Within r²SCAN, orthorhombic SnSi3 in #42 is found to have a calculated density of 3.408 g/cc, a nearest-neighbor distance averaged over all atoms of 2.420 Å, an a of 4.026 Å, a lattice constant b of 9.647 Å, a c-axis lattice parameter of 10.18 Å and a mean Si–neighbor distance (4 nearest neighbors) of 2.450 Å.

monoclinic zinc metagermanate (ZnGeO3) in #12 was studied in GGA-PBEsol, where its calculated density equals 5.888 g/cc, its nearest-neighbor distance averaged over all atoms equals 1.885 Å, its a equals 11.57 Å, its lattice constant b equals 2.974 Å, its c-axis lattice parameter equals 6.276 Å and its angle between the a and c axes of the conventional cell equals 103.6 °.

Within GGA-PBEsol, orthorhombic La4CuNiO8 in #65 is found to have a calculated density of 6.843 g/cc, a nearest-neighbor distance averaged over all atoms of 2.174 Å, an a of 5.579 Å, a lattice constant b of 12.56 Å, a c-axis lattice parameter of 5.582 Å and a mean Cu–neighbor distance (4 nearest neighbors) of 2.028 Å.

monoclinic CrMo3FeCoB4 in #6 was studied in GGA-PBE, where its calculated density equals 8.243 g/cc, its nearest-neighbor distance averaged over all atoms equals 2.080 Å, its a equals 5.640 Å, its lattice constant b equals 3.145 Å, its c-axis lattice parameter equals 5.654 Å and its angle between the a and c axes of the conventional cell equals 90.44 °.

orthorhombic Ga5AlAs6 in #21 was studied in r²SCAN, where its calculated density equals 5.014 g/cc, its nearest-neighbor distance averaged over all atoms equals 2.453 Å, its a equals 5.670 Å, its lattice constant b equals 17.01 Å, its c-axis lattice parameter equals 5.667 Å and its mean As–neighbor distance (4 nearest neighbors) equals 2.455 Å.

Within GGA-PBEsol, monoclinic HfMn3Fe3SiGe5 in #3 is found to have a calculated density of 8.824 g/cc, a nearest-neighbor distance averaged over all atoms of 2.475 Å, an a of 4.941 Å, a lattice constant b of 7.959 Å, a c-axis lattice parameter of 4.960 Å and an angle between the a and c axes of the conventional cell of 119.5 °.

tetragonal Al3FeCo2Ni2 in #107 was studied in GGA-PBEsol, where its calculated density equals 6.761 g/cc, its nearest-neighbor distance averaged over all atoms equals 2.437 Å, its a equals 4.047 Å, its c-axis lattice parameter equals 11.16 Å, its mean Fe–neighbor distance (14 nearest neighbors) equals 2.609 Å and its mean Al–neighbor distance (14 nearest neighbors) equals 2.625 Å.

Within GGA-PBE, h-scandium nitride is found to have a calculated density of 3.604 g/cc, a nearest-neighbor distance averaged over all atoms of 2.154 Å and a mean Sc–neighbor distance (4 nearest neighbors) of 2.179 Å. In the lab, ScN (cubic, Fm-3m) shows a density of 4.21 g/cm³ (theoretical density).

monoclinic Bi3SbSe2STe3 in #8 was studied in PBE+D3(BJ), where its calculated density equals 7.296 g/cc, its nearest-neighbor distance averaged over all atoms equals 2.894 Å, its a equals 19.70 Å, its lattice constant b equals 4.210 Å, its c-axis lattice parameter equals 7.299 Å and its angle between the a and c axes of the conventional cell equals 96.47 °.

Sn6Ge8Si5C in Pm was studied in GGA-PBEsol, where its calculated density equals 4.982 g/cc, its nearest-neighbor distance averaged over all atoms equals 2.427 Å, its a equals 7.071 Å, its lattice constant b equals 4.079 Å, its c-axis lattice parameter equals 16.87 Å and its angle between the a and c axes of the conventional cell equals 98.04 °.

Pb4Zr2HfTiO12 in Amm2 was studied in GGA-PBEsol, where its calculated density equals 8.572 g/cc, its nearest-neighbor distance averaged over all atoms equals 2.071 Å, its a equals 8.107 Å, its lattice constant b equals 8.108 Å, its c-axis lattice parameter equals 8.426 Å and its mean Ti–neighbor distance (5 nearest neighbors) equals 1.950 Å.

Within GGA-PBE, cubic NaLi7O4 in #215 is found to have a calculated density of 2.058 g/cc, a nearest-neighbor distance averaged over all atoms of 2.039 Å, an a of 4.782 Å, a mean Li–neighbor distance (4 nearest neighbors) of 2.059 Å and a mean Na–neighbor distance (4 nearest neighbors) of 2.169 Å.

cubic SrPt3O4 in #223 was studied in GGA-PBE, where its calculated density equals 11.77 g/cc, its nearest-neighbor distance averaged over all atoms equals 2.153 Å, its a equals 5.924 Å and its mean Sr–neighbor distance (8 nearest neighbors) equals 2.565 Å.

monoclinic Sc5InO9 in #8 was studied in GGA-PBEsol, where its calculated density equals 4.794 g/cc, its nearest-neighbor distance averaged over all atoms equals 2.068 Å, its a equals 13.36 Å, its lattice constant b equals 3.187 Å, its c-axis lattice parameter equals 8.015 Å and its angle between the a and c axes of the conventional cell equals 100.9 °.

orthorhombic Zr2VC3 in #71 was studied in GGA-PBEsol, where its calculated density equals 6.525 g/cc, its nearest-neighbor distance averaged over all atoms equals 2.209 Å, its a equals 3.181 Å, its lattice constant b equals 4.528 Å, its c-axis lattice parameter equals 9.523 Å and its mean Zr–neighbor distance (6 nearest neighbors) equals 2.281 Å.

Within GGA-PBEsol, Ga2AlAsN2 in Pm is found to have a calculated density of 4.947 g/cc, a nearest-neighbor distance averaged over all atoms of 1.998 Å and a mean As–neighbor distance (4 nearest neighbors) of 2.382 Å.

Within GGA-PBE, monoclinic Sc3Y2AlN6 in #5 is found to have a calculated density of 4.788 g/cc, a nearest-neighbor distance averaged over all atoms of 2.178 Å, an a of 5.597 Å, a lattice constant b of 9.909 Å, a c-axis lattice parameter of 5.579 Å and an angle between the a and c axes of the conventional cell of 108.2 °.

CoRh2Al3 in P-3m1 was studied in GGA-PBE, where its calculated density equals 7.393 g/cc, its nearest-neighbor distance averaged over all atoms equals 2.530 Å, its a equals 4.178 Å, its c-axis lattice parameter equals 5.136 Å, its mean Co–neighbor distance (8 nearest neighbors) equals 2.552 Å and its mean Rh–neighbor distance (8 nearest neighbors) equals 2.567 Å.

Au2Ag5PdIn2 in Pm was studied in GGA-PBEsol, where its calculated density equals 12.03 g/cc, its nearest-neighbor distance averaged over all atoms equals 2.811 Å, its a equals 5.102 Å, its lattice constant b equals 2.977 Å, its c-axis lattice parameter equals 11.65 Å and its angle between the a and c axes of the conventional cell equals 97.99 °.

monoclinic In4As2NSb in #6 was studied in GGA-PBE, where its calculated density equals 5.752 g/cc, its nearest-neighbor distance averaged over all atoms equals 2.458 Å, its a equals 5.963 Å, its lattice constant b equals 4.208 Å, its c-axis lattice parameter equals 8.570 Å and its angle between the a and c axes of the conventional cell equals 90.38 °.

Within rVV10, ScSnGeSbSe2S3 in P3m1 is found to have a calculated density of 4.629 g/cc, a nearest-neighbor distance averaged over all atoms of 2.744 Å, an a of 3.980 Å, a c-axis lattice parameter of 16.01 Å, a mean Se–neighbor distance (3 nearest neighbors) of 2.834 Å and a mean S–neighbor distance (3 nearest neighbors) of 2.707 Å.

Within GGA-PBE, orthorhombic CoRh2Ir in #25 is found to have a calculated density of 13.94 g/cc, a nearest-neighbor distance averaged over all atoms of 2.655 Å, an a of 2.698 Å, a lattice constant b of 4.314 Å, a c-axis lattice parameter of 4.678 Å and a mean Co–neighbor distance (12 nearest neighbors) of 2.677 Å.

Within GGA-PBEsol, AlB2-type VB2 in P6/mmm is found to have a calculated density of 5.204 g/cc, a nearest-neighbor distance averaged over all atoms of 1.911 Å and a mean V–neighbor distance (12 nearest neighbors) of 2.285 Å. As measured, it has a density of 5.1 g/cm³ (hexagonal, theoretical density).

Within GGA-PBE, LuZrPt4 in C2/m is found to have a calculated density of 15.80 g/cc, a nearest-neighbor distance averaged over all atoms of 2.827 Å, an a of 9.539 Å, a lattice constant b of 3.558 Å, a c-axis lattice parameter of 6.942 Å and an angle between the a and c axes of the conventional cell of 111.0 °.